Relaxed structures from a DFT study of a Si dangling bond (backed by three N) near the interface of Si3N4 on GaN(1-100)

They can include metastable forms and reference structures, such as a clean host or a free molecule. Learned potentials proposed many of the starting structures, and made any amorphous part.

A periodic cell (Ga80H17N150Si50, charge -1), relaxed in r2SCAN:
297
Lattice="12.7344 0 0 0 10.3688 0 -0.7444 -0.0573 24.4299" pbc="T T T"
Ga 4.679 2.415 0.445
Ga 7.78 2.584 0.442
Ga 10.936 2.432 0.516
N 4.551 4.46 0.534
N 1.418 9.599 0.624
Ga 1.461 2.52 0.658
N 1.287 4.567 0.704
N 7.685 4.601 0.703
N 10.839 9.681 0.694
N 10.82 4.451 0.757
Ga 1.27 7.679 0.91
Ga 4.546 7.742 0.927
Ga 10.831 7.718 0.93
N 4.729 9.682 0.861
Ga 7.708 7.707 0.956
N 7.764 9.646 0.981
N 9.335 1.945 1.543
Ga 12.534 10.329 1.517
N 3.09 1.925 1.603
N 12.537 1.915 1.558
N 6.249 1.986 1.581
Ga 2.948 5.129 1.577
Ga 3.025 10.333 1.637
Ga 9.352 0.007 1.733
Ga 6.098 5.121 1.685
Ga 9.27 5.131 1.74
Ga 12.435 5.136 1.695
Ga 6.215 0.05 1.794
N 2.908 7.08 1.758
N 6.098 7.058 1.839
N 9.275 7.071 1.88
N 12.408 7.094 1.855
Ga 12.518 2.538 3.433
Ga 3.02 2.557 3.445
Ga 9.336 2.554 3.44
N 2.967 4.511 3.445
N 12.523 9.717 3.425
Ga 6.179 2.569 3.453
N 6.124 4.508 3.514
N 12.488 4.49 3.518
N 2.974 9.697 3.477
N 9.302 4.494 3.552
Ga 2.934 7.734 3.57
Ga 6.126 7.749 3.618
Ga 9.307 7.75 3.646
Ga 12.474 7.759 3.622
N 6.165 9.712 3.59
N 9.353 9.713 3.554
N 1.397 1.932 4.37
N 4.59 1.931 4.412
N 7.759 1.933 4.413
N 10.933 1.926 4.393
Ga 1.368 5.14 4.405
Ga 4.532 5.155 4.432
Ga 1.373 10.348 4.382
Ga 4.55 10.349 4.443
Ga 10.96 10.347 4.424
Ga 10.906 5.142 4.462
Ga 7.713 5.154 4.463
N 1.35 7.098 4.486
N 4.52 7.108 4.497
N 7.708 7.104 4.531
N 10.898 7.098 4.537
Ga 7.761 10.354 4.472
Ga 1.386 2.562 6.235
N 1.375 9.704 6.231
Ga 4.573 2.574 6.262
Ga 7.749 2.57 6.27
Ga 10.934 2.556 6.258
N 1.381 4.514 6.256
N 4.552 4.524 6.274
N 7.722 4.517 6.294
N 10.911 4.506 6.298
Ga 1.363 7.745 6.306
Ga 10.905 7.742 6.347
Ga 4.54 7.756 6.321
Ga 7.72 7.752 6.344
N 4.544 9.711 6.272
N 7.753 9.706 6.287
N 10.951 9.7 6.265
Ga 2.95 -0.017 7.181
Ga 6.149 -0.01 7.169
N -0.197 1.921 7.186
N 2.974 1.938 7.185
N 6.157 1.945 7.21
N 9.345 1.926 7.194
Ga -0.214 5.139 7.197
Ga 9.312 5.145 7.228
Ga 2.965 5.159 7.207
Ga 6.137 5.164 7.226
N 2.95 7.112 7.225
N 6.125 7.118 7.247
N 9.306 7.098 7.248
N 12.509 7.094 7.221
Ga -0.194 10.336 7.191
Ga 9.354 10.341 7.178
Ga -0.19 2.539 9.05
Ga 2.985 2.589 9.036
N -0.207 4.491 9.03
Ga -0.241 7.73 9.048
N -0.18 9.686 9.026
N 2.963 9.717 9.012
N 6.154 9.73 8.977
N 9.346 9.686 8.986
Ga 6.165 2.599 9.07
Ga 9.347 2.557 9.052
N 2.987 4.537 9.052
N 6.146 4.542 9.061
N 9.295 4.505 9.064
Ga 9.286 7.731 9.082
Ga 2.955 7.761 9.051
Ga 6.134 7.775 9.081
Ga 4.571 0.039 9.878
Ga 7.758 -0.011 9.882
N 1.354 7.097 9.947
N 10.893 7.054 9.939
Ga 10.937 10.294 9.916
N 1.421 1.913 9.989
N 10.95 1.88 9.965
N 4.557 1.998 10.009
N 7.762 1.952 9.996
Ga 1.38 5.138 9.965
Ga 10.914 5.101 9.95
Ga 4.579 5.182 10.022
Ga 7.711 5.163 10.048
N 4.536 7.135 9.986
N 7.696 7.114 10.04
Ga 1.399 10.328 9.998
N 7.763 9.693 11.646
N 4.625 9.789 11.647
N 10.907 4.406 11.747
N 10.95 9.592 11.694
Ga 1.463 2.529 11.838
Ga 10.977 2.464 11.827
N 1.411 4.474 11.783
Ga 1.3 7.74 11.757
Ga 10.835 7.65 11.768
Ga 4.497 7.831 11.794
Ga 7.806 2.606 11.865
Ga 4.57 2.681 11.88
N 4.613 4.627 11.884
N 7.663 4.558 11.903
Ga 7.657 7.77 11.907
N 1.437 9.697 11.854
Ga 6.236 0.055 12.568
N -0.297 6.962 12.63
Ga 9.363 10.155 12.638
N -0.094 1.855 12.744
N 6.179 1.979 12.653
Ga -0.232 4.963 12.712
N 2.862 7.111 12.705
Ga 3.145 -0.026 12.771
N 9.388 1.747 12.779
Ga 9.339 4.974 12.788
Ga 2.946 5.176 12.769
N 9.277 6.955 12.769
Ga -0.225 10.251 12.758
N 6.01 7.379 12.938
N 3.037 1.936 12.975
Ga 6.126 5.315 13.056
H 6.177 2.161 13.66
N 3.849 9.18 14.146
H 11.976 9.902 14.145
Si 2.678 7.994 14.235
N 8.966 9.212 14.219
N -0.307 4.042 14.347
Si -0.288 7.414 14.302
N 9.311 3.903 14.359
N 3.163 4.354 14.416
Si 5.464 8.577 14.386
N 6.383 9.985 14.394
Si 9.575 2.209 14.507
Si -0.107 2.38 14.46
Si 9.282 7.558 14.457
N 1.062 8.451 14.61
Si 2.908 2.668 14.655
N 6.018 5.016 14.993
N 10.892 7.51 14.958
N 11.162 1.78 15.115
Si 7.893 10.057 15.227
N 1.399 2.137 15.388
N 0.306 6.277 15.413
Si 4.477 4.432 15.526
N 8.429 6.337 15.49
H 11.15 0.88 15.582
N 8.562 1.273 15.597
N 2.888 7.16 15.691
N 4.269 2.659 15.803
N 5.584 7.592 15.767
Si 9.18 4.693 15.853
Si -0.359 4.822 15.853
H 10.944 7.33 15.956
Si 6.775 6.334 16.054
Si 1.283 7.439 16.099
H 7.324 3.536 16.404
N 10.78 4.847 16.513
N 7.763 9.09 16.608
Si 4.205 7.122 16.7
N 2.229 0.098 16.892
N 8.237 3.588 16.858
H 6.794 8.926 16.856
N 4.259 5.377 16.985
Si 1.594 1.738 17.142
H 1.581 4.861 17.132
N 0.64 4.493 17.237
Si 8.615 1.895 17.297
Si 4.414 2.236 17.47
N 0.799 8.004 17.573
N 6.606 6.264 17.897
Si 8.836 9.537 17.936
Si 1.041 9.709 17.851
N 12.054 9.93 17.903
N 4.768 0.6 18.029
N 2.831 2.511 18.135
Si 10.864 5.325 18.129
N 3.84 8.093 18.09
Si 3.429 9.841 18.103
N 0.196 1.977 18.245
N 5.603 3.296 18.233
Si 5.369 5.092 18.249
N 7.69 0.772 18.275
N 10.076 2.155 18.263
N 10.918 7.009 18.306
Si 12.057 8.22 18.442
Si 11.396 0.991 18.648
Si 0.353 3.668 18.718
H 2.311 6.196 18.86
Si 6.237 0.285 18.991
N 9.329 5.123 18.976
N 8.499 8.078 18.959
N 2.087 9.841 19.241
N 11.576 4.212 19.257
Si 6.912 7.55 19.252
Si 9.954 3.517 19.408
Si 9.54 6.835 19.388
Si 3.409 6.986 19.412
N 6.059 9.018 19.375
N 4.73 5.823 19.705
Si 5.8 2.752 19.892
Si 2.756 2.869 19.857
N 1.558 4.147 19.916
H 7.502 4.348 19.89
N -0.165 8.369 20.061
H 5.323 8.931 20.068
N 11.027 0.448 20.358
N 6.011 1.159 20.511
N 4.312 3.238 20.505
Si 1.465 8.916 20.507
N 6.952 3.834 20.583
N 2.804 7.819 20.814
N 9.447 2.827 20.938
H 12.069 3.318 20.935
N 2.1 1.797 21
N 9.98 6.86 21.016
N 6.857 7.229 20.987
Si 4.768 4.776 21.105
H 10.692 6.155 21.223
Si 11.856 9.502 21.153
H 2.737 1.094 21.347
H 7.012 6.27 21.261
Si 10.61 1.695 21.546
Si 1.738 4.959 21.459
N -0.648 2.524 21.567
N 0.681 9.764 21.806
Si 8.018 3.225 21.87
N 3.338 5.189 21.879
Si 0.947 2.304 22.151
Si 5.877 1.003 22.282
N 1.145 6.371 22.357
Si 9.78 7.813 22.382
Si 6.922 8.257 22.426
H 11.556 3.88 22.467
Si 2.604 7.439 22.5
N 10.974 9.047 22.533
N 8.505 9.017 22.644
N 1.21 3.899 22.669
N 5.569 4.832 22.688
N 5.729 9.579 22.674
N 7.11 2.095 22.907
N 8.437 4.593 22.86
N 11.442 4.822 22.872
N 2.676 9.17 23.116
N 10.132 1.309 23.196
N 4.42 1.249 23.307
Si 0.321 5.176 23.424
Si 4.062 5.277 23.427
Si 9.823 10.008 23.379
Si 1.2 10.064 23.38
Si 6.981 5.325 23.518
Si 4.175 9.915 23.53
N 1.009 1.372 23.566
Si 9.942 5.146 23.579
N 6.881 7.022 23.643
N 9.886 6.81 23.737
N 3.727 6.909 23.681
H 0.018 6.808 24.088
H 6.959 9.846 24.424

A periodic cell (Ga80H17N150Si50, net moment 1 μB), relaxed in r2SCAN:
297
Lattice="12.7344 0 0 0 10.3688 0 -0.7444 -0.0573 24.4299" pbc="T T T"
Ga 4.677 2.42 0.451
Ga 10.936 2.438 0.529
Ga 7.779 2.587 0.453
N 4.549 4.465 0.531
N 1.416 9.602 0.619
Ga 1.459 2.525 0.663
N 1.284 4.571 0.702
N 7.684 4.603 0.704
N 10.837 9.686 0.695
N 10.82 4.455 0.757
Ga 1.269 7.683 0.915
Ga 4.546 7.746 0.932
Ga 10.829 7.722 0.937
N 4.729 9.687 0.857
Ga 7.707 7.711 0.966
N 7.763 9.65 0.982
N 9.333 1.947 1.544
Ga 12.534 10.332 1.522
N 3.089 1.927 1.601
N 12.537 1.917 1.559
N 6.247 1.987 1.58
Ga 2.945 5.131 1.58
Ga 3.024 10.336 1.639
Ga 9.35 0.01 1.739
Ga 6.096 5.123 1.689
Ga 9.27 5.133 1.745
Ga 12.436 5.139 1.7
Ga 6.214 0.052 1.797
N 2.907 7.082 1.756
N 6.096 7.06 1.84
N 9.275 7.072 1.882
N 12.408 7.098 1.854
Ga 12.518 2.539 3.438
Ga 3.02 2.558 3.447
Ga 9.336 2.555 3.446
N 2.967 4.512 3.444
N 12.523 9.717 3.425
Ga 6.178 2.57 3.456
N 6.124 4.508 3.514
N 12.488 4.49 3.519
N 2.974 9.697 3.474
N 9.302 4.494 3.553
Ga 2.934 7.734 3.571
Ga 6.125 7.75 3.622
Ga 12.475 7.759 3.624
N 6.164 9.711 3.589
N 9.353 9.713 3.556
Ga 9.307 7.751 3.651
N 1.397 1.931 4.37
N 4.589 1.93 4.412
N 7.758 1.932 4.412
N 10.933 1.925 4.394
Ga 1.369 5.14 4.407
Ga 4.531 5.154 4.433
Ga 1.374 10.347 4.382
Ga 4.549 10.348 4.443
Ga 10.96 10.346 4.425
Ga 10.906 5.142 4.465
Ga 7.712 5.154 4.465
N 1.35 7.098 4.485
N 4.519 7.107 4.497
N 7.708 7.104 4.531
N 10.898 7.097 4.536
Ga 7.76 10.353 4.473
Ga 1.387 2.56 6.235
N 1.377 9.702 6.229
Ga 4.573 2.572 6.262
Ga 7.749 2.567 6.27
Ga 10.934 2.554 6.258
N 1.382 4.512 6.256
N 4.552 4.522 6.273
N 7.722 4.514 6.294
N 10.912 4.504 6.299
Ga 1.364 7.743 6.305
Ga 10.906 7.74 6.347
Ga 4.54 7.754 6.32
Ga 7.72 7.75 6.344
N 4.544 9.709 6.271
N 7.752 9.704 6.286
N 10.953 9.698 6.265
Ga 6.148 -0.012 7.166
N -0.196 1.919 7.185
N 2.975 1.935 7.185
N 6.157 1.942 7.21
N 9.345 1.923 7.194
Ga -0.213 5.136 7.195
Ga 9.312 5.143 7.226
Ga 2.965 5.156 7.206
Ga 6.137 5.162 7.223
N 2.951 7.11 7.225
N 6.125 7.115 7.247
N 9.306 7.095 7.248
N 12.511 7.092 7.22
Ga -0.192 10.334 7.187
Ga 2.952 10.349 7.179
Ga 9.354 10.339 7.174
Ga -0.187 2.537 9.046
Ga 2.986 2.586 9.033
Ga 9.348 2.554 9.048
N -0.205 4.488 9.031
Ga -0.238 7.727 9.043
Ga 2.957 7.759 9.048
N -0.175 9.683 9.023
N 2.966 9.714 9.013
N 6.154 9.726 8.976
N 9.347 9.682 8.984
Ga 6.166 2.595 9.066
N 2.988 4.534 9.052
N 6.147 4.538 9.062
N 9.296 4.502 9.064
Ga 9.288 7.728 9.078
Ga 6.135 7.772 9.077
Ga 4.572 0.036 9.875
Ga 7.757 -0.015 9.872
Ga 10.915 5.097 9.945
N 10.895 7.049 9.936
N 1.356 7.095 9.947
Ga 10.941 10.291 9.904
N 1.422 1.911 9.988
N 7.764 1.948 9.997
N 10.952 1.877 9.963
N 4.558 1.994 10.01
Ga 1.382 5.135 9.961
Ga 4.579 5.179 10.016
Ga 7.712 5.158 10.042
N 4.538 7.131 9.986
N 7.697 7.109 10.039
Ga 1.402 10.325 9.993
N 7.762 9.689 11.638
N 4.627 9.785 11.649
N 10.908 4.403 11.747
N 10.959 9.588 11.683
Ga 1.465 2.528 11.831
Ga 10.982 2.461 11.819
N 1.413 4.473 11.783
Ga 10.84 7.647 11.759
Ga 1.304 7.739 11.751
Ga 4.499 7.827 11.787
Ga 7.805 2.601 11.859
Ga 4.572 2.676 11.873
N 4.614 4.623 11.884
N 7.663 4.553 11.904
Ga 7.659 7.765 11.898
N 1.442 9.696 11.856
Ga 6.238 0.053 12.559
N -0.295 6.965 12.632
Ga 9.37 10.153 12.606
N -0.09 1.854 12.744
N 6.181 1.974 12.655
Ga -0.23 4.965 12.705
N 2.865 7.111 12.707
Ga -0.222 10.249 12.749
Ga 3.148 -0.028 12.769
N 9.391 1.741 12.783
Ga 9.34 4.966 12.782
Ga 2.947 5.176 12.764
N 9.279 6.947 12.766
N 6.01 7.377 12.944
N 3.04 1.934 12.977
Ga 6.127 5.306 13.041
H 6.173 2.158 13.661
H 11.975 9.894 14.136
Si 2.682 7.995 14.232
N 3.857 9.179 14.154
N 8.987 9.213 14.191
N -0.312 4.046 14.344
Si -0.287 7.419 14.3
N 9.305 3.889 14.362
N 3.164 4.357 14.416
Si 9.289 7.555 14.444
Si 5.471 8.569 14.375
N 6.397 9.977 14.392
Si 9.594 2.201 14.502
Si -0.1 2.386 14.452
Si 2.912 2.669 14.646
N 1.066 8.453 14.613
N 6.017 5.005 14.989
N 10.892 7.511 14.967
N 11.176 1.782 15.121
Si 7.915 10.052 15.19
N 1.402 2.151 15.389
N 0.305 6.282 15.415
Si 4.473 4.43 15.525
N 8.426 6.329 15.488
H 11.176 0.867 15.557
N 8.597 1.245 15.624
N 2.892 7.162 15.694
N 4.271 2.659 15.804
Si 9.182 4.691 15.846
Si -0.357 4.824 15.847
N 5.606 7.597 15.781
Si 6.768 6.298 16.035
H 10.946 7.29 15.955
Si 1.283 7.445 16.094
H 7.325 3.523 16.42
N 10.778 4.85 16.51
N 7.818 9.061 16.561
Si 4.207 7.128 16.701
H 6.877 8.691 16.694
N 2.205 0.107 16.887
N 8.24 3.576 16.867
N 4.269 5.381 16.986
Si 1.604 1.756 17.134
H 1.582 4.861 17.121
N 0.641 4.496 17.234
Si 8.641 1.902 17.291
Si 4.415 2.24 17.468
N 0.771 8.025 17.558
Si 1.003 9.727 17.838
N 6.617 6.255 17.904
N 11.99 9.94 17.915
N 4.766 0.596 18.023
Si 8.605 9.507 17.998
N 2.836 2.517 18.137
Si 10.853 5.334 18.122
N 3.833 8.103 18.087
Si 3.405 9.844 18.096
N 5.614 3.288 18.235
N 7.726 0.697 18.3
N 0.215 1.991 18.261
N 10.085 2.129 18.275
Si 5.371 5.091 18.254
N 10.893 7.024 18.302
Si 12.055 8.212 18.457
Si 11.465 1.039 18.693
Si 0.36 3.693 18.724
H 2.314 6.2 18.857
Si 6.198 0.274 19.016
N 9.323 5.127 18.977
N 8.474 8.084 18.979
N 11.569 4.22 19.244
N 2.056 9.849 19.226
Si 6.867 7.515 19.275
Si 9.954 3.521 19.418
Si 9.535 6.832 19.399
Si 3.405 6.998 19.412
N 6.044 9.005 19.398
N 4.743 5.845 19.706
Si 5.792 2.767 19.903
Si 2.753 2.881 19.861
N 1.56 4.163 19.915
H 7.506 4.349 19.89
N -0.168 8.368 20.067
H 5.323 8.927 20.111
N 11.026 0.452 20.358
N 6.007 1.169 20.505
N 4.309 3.26 20.503
Si 1.463 8.927 20.51
N 6.956 3.836 20.584
N 2.806 7.836 20.81
N 9.446 2.831 20.938
N 2.107 1.808 21.005
H 12.065 3.35 20.959
N 9.974 6.874 21.018
N 6.872 7.217 21
Si 4.765 4.795 21.113
H 10.686 6.168 21.229
Si 11.855 9.501 21.164
H 7.019 6.26 21.283
H 2.765 1.137 21.38
N -0.643 2.524 21.547
Si 1.734 4.976 21.464
Si 10.612 1.703 21.556
N 0.678 9.775 21.805
Si 8.018 3.232 21.879
N 3.335 5.206 21.879
Si 0.948 2.316 22.154
Si 5.877 1.006 22.293
N 1.143 6.388 22.354
Si 9.774 7.82 22.392
Si 6.924 8.261 22.441
H 11.549 3.89 22.48
Si 2.604 7.452 22.502
N 10.969 9.052 22.535
N 8.502 9.027 22.642
N 1.2 3.914 22.664
N 5.567 4.843 22.687
N 5.728 9.581 22.666
N 7.11 2.099 22.905
N 8.435 4.602 22.859
N 11.437 4.837 22.864
N 2.674 9.181 23.108
N 10.133 1.316 23.197
N 4.42 1.254 23.302
Si 0.316 5.193 23.43
Si 4.059 5.287 23.432
Si 9.823 10.016 23.388
Si 1.199 10.073 23.382
Si 6.979 5.329 23.526
Si 4.173 9.92 23.531
N 1.007 1.382 23.564
Si 9.94 5.153 23.585
N 6.882 7.027 23.65
N 9.883 6.816 23.74
N 3.728 6.921 23.68
H 0.008 6.799 24.096
H 6.963 9.853 24.427

A periodic cell (Ga80H17N150Si50, charge +1), relaxed in r2SCAN:
297
Lattice="12.7344 0 0 0 10.3688 0 -0.7444 -0.0573 24.4299" pbc="T T T"
H 7.701 9.942 0.033
Ga 4.668 2.454 0.462
Ga 10.944 2.451 0.548
Ga 7.781 2.613 0.468
N 4.554 4.495 0.498
N 1.418 9.623 0.616
Ga 1.46 2.539 0.669
N 1.296 4.583 0.69
N 7.695 4.627 0.691
N 10.842 9.694 0.712
N 10.833 4.462 0.756
Ga 1.275 7.703 0.917
Ga 4.554 7.766 0.931
N 4.731 9.712 0.869
Ga 7.711 7.73 1.018
Ga 10.835 7.731 0.961
N 7.768 9.668 1.013
N 9.334 1.961 1.546
Ga 12.54 10.343 1.54
N 3.089 1.946 1.603
N 12.544 1.927 1.566
N 6.244 2.009 1.577
Ga 2.952 5.148 1.576
Ga 6.103 5.142 1.681
Ga 9.28 5.144 1.749
Ga 12.45 5.149 1.701
N 2.914 7.099 1.746
Ga 3.024 10.355 1.651
Ga 9.357 0.025 1.76
Ga 6.215 0.073 1.818
N 6.09 7.076 1.85
N 9.284 7.081 1.902
N 12.421 7.107 1.855
Ga 12.523 2.548 3.447
N 2.972 4.524 3.435
N 12.528 9.724 3.433
Ga 3.021 2.571 3.453
Ga 6.179 2.584 3.461
Ga 9.338 2.564 3.455
N 6.126 4.52 3.503
N 12.494 4.499 3.516
N 2.976 9.707 3.478
N 9.305 4.501 3.553
Ga 2.938 7.744 3.57
Ga 6.122 7.761 3.636
Ga 12.482 7.766 3.631
N 6.164 9.722 3.601
N 9.357 9.721 3.569
Ga 9.313 7.76 3.67
N 1.402 1.938 4.372
N 4.59 1.939 4.411
N 7.758 1.939 4.412
N 10.936 1.931 4.395
Ga 1.375 5.147 4.406
Ga 4.535 5.163 4.43
Ga 1.379 10.354 4.392
Ga 10.965 10.352 4.437
Ga 4.549 -0.011 4.453
Ga 7.761 -0.008 4.484
Ga 10.912 5.147 4.465
Ga 7.714 5.161 4.463
N 1.358 7.104 4.483
N 4.518 7.114 4.5
N 7.708 7.111 4.534
N 10.907 7.101 4.54
Ga 1.391 2.563 6.239
N 1.382 9.704 6.236
Ga 4.574 2.575 6.264
Ga 7.748 2.57 6.272
Ga 10.935 2.556 6.261
N 1.386 4.514 6.252
N 4.553 4.525 6.268
N 7.721 4.516 6.289
N 10.913 4.505 6.295
Ga 1.371 7.746 6.306
Ga 4.54 7.758 6.323
Ga 7.719 7.753 6.349
N 4.545 9.712 6.277
N 7.752 9.706 6.294
N 10.955 9.699 6.273
Ga 10.911 7.742 6.351
Ga 6.148 -0.011 7.173
N -0.195 1.918 7.182
N 2.977 1.936 7.188
N 6.156 1.942 7.211
N 9.344 1.922 7.192
Ga -0.21 5.136 7.189
Ga 9.312 5.142 7.22
Ga 2.968 5.158 7.203
Ga 6.136 5.162 7.219
N -0.217 7.09 7.216
N 2.954 7.11 7.229
N 6.124 7.115 7.246
N 9.308 7.095 7.244
Ga -0.188 10.334 7.191
Ga 9.354 10.338 7.18
Ga 2.956 10.35 7.189
Ga -0.188 2.532 9.04
Ga 9.343 2.548 9.045
Ga 2.988 2.583 9.033
N -0.205 4.483 9.023
N 2.988 4.531 9.049
Ga -0.229 7.723 9.036
N -0.172 9.678 9.027
N 2.973 9.713 9.025
N 6.152 9.723 8.983
N 9.343 9.677 8.992
Ga 6.162 2.592 9.065
N 6.142 4.534 9.056
N 9.291 4.496 9.057
Ga 9.288 7.724 9.072
Ga 2.963 7.758 9.051
Ga 6.131 7.769 9.074
Ga 4.58 0.031 9.895
Ga 7.752 -0.021 9.881
Ga 1.38 5.132 9.95
Ga 10.914 5.089 9.928
N 10.901 7.04 9.917
N 1.362 7.091 9.945
Ga 10.942 10.283 9.903
N 1.42 1.905 9.983
N 7.759 1.94 9.996
N 10.949 1.867 9.954
N 4.558 1.99 10.016
Ga 4.576 5.176 10.01
Ga 7.708 5.152 10.029
N 4.54 7.129 9.997
N 7.694 7.103 10.03
Ga 1.405 10.322 9.995
N 10.903 4.385 11.729
Ga 10.858 7.636 11.73
Ga 1.317 7.736 11.745
N 10.96 9.576 11.686
N 7.752 9.683 11.653
N 4.644 9.785 11.677
Ga 10.975 2.444 11.803
Ga 1.457 2.522 11.818
N 1.407 4.466 11.772
Ga 4.509 7.828 11.798
Ga 7.79 2.583 11.853
Ga 4.57 2.666 11.874
N 7.65 4.536 11.89
N 4.603 4.615 11.879
Ga 7.647 7.758 11.879
N 1.446 9.692 11.862
Ga 6.253 0.043 12.62
N -0.283 6.949 12.611
Ga 9.366 10.132 12.606
N -0.101 1.848 12.733
N 6.174 1.964 12.679
Ga 9.335 4.934 12.745
Ga -0.237 4.951 12.684
Ga 2.936 5.18 12.744
N 9.286 6.914 12.703
N 2.871 7.117 12.722
Ga -0.221 10.241 12.75
N 9.384 1.721 12.777
Ga 3.15 10.336 12.775
N 3.025 1.931 12.97
Ga 6.115 5.297 13.01
N 6.019 7.369 12.955
H 6.176 2.182 13.678
H 11.98 9.902 14.144
Si 2.683 8.002 14.246
N 3.867 9.186 14.18
N 8.984 9.151 14.182
N 9.28 3.877 14.344
N -0.349 4.043 14.33
Si -0.274 7.385 14.278
Si -0.128 2.384 14.431
N 3.117 4.364 14.403
Si 9.312 7.497 14.351
Si 5.48 8.566 14.414
Si 9.578 2.187 14.487
N 6.438 9.949 14.476
Si 2.873 2.672 14.618
N 1.056 8.439 14.616
N 10.894 7.444 14.918
N 5.985 4.978 14.96
N 11.157 1.782 15.119
Si 7.983 9.998 15.24
N 1.37 2.151 15.371
N 0.311 6.259 15.412
H 11.161 0.861 15.541
Si 4.431 4.429 15.492
N 8.415 6.332 15.456
N 8.597 1.219 15.614
N 2.879 7.19 15.726
N 4.234 2.658 15.768
Si 9.167 4.669 15.828
Si -0.381 4.813 15.835
N 5.605 7.57 15.794
H 10.931 7.261 15.913
Si 6.741 6.26 15.973
Si 1.26 7.438 16.1
H 7.319 3.488 16.372
N 10.751 4.84 16.505
H 8.47 8.082 16.512
Si 4.206 7.123 16.705
N 8.129 9.025 16.666
N 8.224 3.548 16.842
N 2.115 0.086 16.863
N 4.215 5.357 16.983
Si 1.545 1.747 17.107
H 1.55 4.83 17.11
N 0.607 4.471 17.226
Si 8.618 1.87 17.26
Si 4.34 2.249 17.418
N 0.723 7.999 17.57
N 6.632 6.135 17.802
Si 0.914 9.713 17.828
N 11.903 9.899 17.93
N 4.647 0.598 17.96
N 2.781 2.526 18.107
Si 10.81 5.296 18.123
N 3.859 8.125 18.104
Si 3.31 9.836 18.064
N 7.589 0.7 18.225
N 5.595 3.238 18.186
Si 5.378 5.022 18.167
N 0.173 1.964 18.253
N 10.028 2.064 18.291
N 10.841 6.984 18.343
Si 7.89 9.311 18.273
Si 12.011 8.167 18.488
Si 11.431 1.014 18.709
Si 0.326 3.673 18.715
Si 6.023 0.389 18.946
N 9.281 5.058 18.993
H 2.511 6.089 18.957
N 8.326 7.859 19.081
N 11.531 4.175 19.232
N 6.273 9.065 19.15
N 1.991 9.849 19.202
Si 6.657 7.202 19.327
Si 9.925 3.469 19.422
Si 9.501 6.737 19.458
Si 3.476 7.066 19.45
N 5.003 5.994 19.68
Si 2.721 2.912 19.828
Si 5.769 2.783 19.877
N 1.527 4.18 19.896
H 7.488 4.364 19.899
N -0.186 8.355 20.087
H 6.502 9.107 20.151
N 11.016 0.451 20.381
N 4.292 3.362 20.403
N 5.91 1.174 20.486
Si 1.443 8.937 20.509
N 6.927 3.839 20.578
N 2.823 7.892 20.813
N 9.426 2.807 20.95
H 12.059 3.354 20.95
N 2.122 1.838 20.991
Si 4.849 4.816 21.098
N 9.977 6.848 21.057
N 6.698 7.352 21.097
Si 11.851 9.501 21.182
H 2.77 1.148 21.348
H 10.718 6.174 21.282
Si 1.763 5.012 21.44
H 5.97 6.779 21.504
Si 10.618 1.709 21.581
N -0.638 2.541 21.555
N 3.386 5.274 21.794
N 0.678 9.792 21.804
Si 8.011 3.249 21.888
Si 0.963 2.346 22.15
Si 5.843 1.047 22.326
N 1.178 6.416 22.346
Si 9.783 7.819 22.416
H 11.57 3.921 22.473
Si 2.613 7.505 22.507
Si 6.948 8.34 22.54
N 1.243 3.949 22.645
N 10.983 9.046 22.559
N 8.526 9.053 22.649
N 5.591 4.902 22.674
N 5.745 9.651 22.734
N 7.089 2.129 22.896
N 8.451 4.618 22.852
N 11.46 4.867 22.86
N 2.677 9.219 23.115
N 10.146 1.323 23.216
N 4.383 1.303 23.301
Si 0.341 5.219 23.424
Si 4.062 5.324 23.4
Si 9.851 10.025 23.415
Si 1.196 10.102 23.385
Si 7.014 5.376 23.52
N 1.013 1.411 23.558
Si 9.958 5.162 23.59
Si 4.163 9.967 23.559
N 3.747 6.956 23.662
N 6.887 7.069 23.695
N 9.876 6.823 23.764
H 0.023 6.808 24.093
